LDA gives C₆H₉AlF₃NO in No. 14 (remark: doubtful) a reciprocal of the direction-averaged inverse hole effective mass of 3.792 m_0.
PET-OMat-S (machine-learned potential) gives Co4Al3Ge in Pmmm (-3% uniaxial strain along [001], other dimensions held) a strain energy per atom of 10.32 meV/atom and a stress along the uniaxial loading direction (positive for tension) of -9.756 GPa.
HSE06 predicts that C4H7BrAtNS2 in Cc has an E_f of -0.19 eV/atom.
LAK gives Ni1 Pt2 Si3 Ti3 in No. 156 (+2% strain along [11-20], no Poisson relaxation) (remark: doubtful) an electron effective mass m* of 2.31 m_0.
LDA predicts that O2 Se1 in No. 26 (biaxial ε∥ = -2%, (010) plane) has a calculated lowest direct band-gap energy E_dir of 3.794 eV.
r2SCAN gives Ca2 Ni1 O4 in No. 139 (collinear AFM, moments changing sign from one (110) plane to the next) a magnetization M of 0.00 Bohr magnetons per atom.
MACE-MPA-0 (machine-learned potential) predicts that Ge9Si2C in P3m1 has a stiffness matrix element C44 of 34.16 GPa, a Poisson's ratio (Hill) of 0.265, a HV (empirical estimate) of 5.962 GPa, a longitudinal sound velocity vl (polycrystalline) of 5.107 km/s, a transverse elastic wave velocity in the polycrystal of 2.889 km/s and a Debye temperature from elastic constants of 346.1 K.
SCAN gives Ir2Rh3Ag in P3m1 (-1.5% uniaxial strain along [0001]) a N(E) within ~0.2 eV of EF of 1.136 states/eV per atom.
HSE06 gives C3 Ti3 V1 in No. 63 an E_f of -0.87 eV/atom.
PBEsol gives Au2SnSb in P4/mmm (-1.6% uniaxial strain along [110]) a N(E) within ~0.2 eV of EF of 0.433 states/eV per atom, an average Fermi velocity of 11.68 10⁵ m/s, a strain energy per atom of 3.496 meV/atom and a stress along the uniaxial loading direction (positive for tension) of -3.142 GPa.
HSE06+D3 predicts that C5H5Cl3Ti in P21/m (at 1.5 GPa) has a calculated electronic band gap of 3.82 eV.
LDA gives C₄H₄Cl₂HgN₂O in No. 14 (4.5 GPa) an electron effective mass m* of 1.49 m_0.
WC gives Y3AuIn5 in P-62m a N(E) within ~0.2 eV of EF of 0.454 states/eV per atom.
r²SCAN+SOC gives HfZr6In in Amm2 (-1.6% uniaxial strain along [001]) a N(E) within ~0.4 eV of EF of 1.151 states/eV per atom.
SevenNet-0 (machine-learned potential) gives B4 Ni2 Ta1 in No. 71 a lowest q = 0 optical phonon frequency ν_opt (minus sign if imaginary) of 67.89 cm^-1.
PET-OMat-S (machine-learned potential) gives C1 Ce1 P1 Ru2 in No. 63 (biaxial ε∥ = +0.75%, (001) plane) a strain energy per atom of 1.664 meV/atom and an average in-plane stress (σxx + σyy)/2 (tensile > 0) of 2.321 GPa.
r2SCAN gives P2 Rb1 Tl1 Zn2 in No. 164 a stiffness matrix element C33 of 57.35 GPa, a stiffness matrix element C44 of 18.88 GPa, a Poisson's ratio (Hill) of 0.236, a longitudinal sound velocity vl (polycrystalline) of 3.905 km/s, a transverse elastic wave velocity in the polycrystal of 2.294 km/s and a Debye temperature from elastic constants of 259.6 K.
r2SCAN predicts that Ga1 In1 S3 in No. 169 has a cell volume per atom of 23.9 Å3/atom.
optB88-vdW gives Hf2 S8 Ta1 Zr1 in No. 156 a cell volume per atom of 21.8 Å3/atom.
PBEsol gives Zn3PrBi2 in P-3m1 (+2.4% biaxial strain in the (0001) plane) an a-axis lattice constant of 5.034 Å, a c of 6.325 Å, a mass per unit volume of 9.033 g/cm^3, a mean NN distance of 2.996 Å, a shortest Zn–neighbor distance in the first coordination shell of 2.913 Å and a largest Zn–ligand distance in the first coordination shell of 3.405 Å.
LDA predicts that Ag1 Co6 Cu1 in No. 25 has a magnetization M of 1.22 Bohr magnetons per atom.
r2SCAN predicts that Al1 Au1 B4 in No. 191 (6 GPa) has a cell volume per atom of 9.2 Å3/atom.
r²SCAN+D3(BJ) predicts that H1 Na1 Se1 in No. 40 (remark: doubtful: it relaxed to a cell whose proportions differ from the given one's by over 8%) has a cell volume per atom of 21.0 Å3/atom.
LDA+SOC predicts that Bi2RuScO6 in P4/mmm (on the lattice of Bi2RuFeO6) has a N(E) within ~0.2 eV of EF of 0.528 states/eV per atom.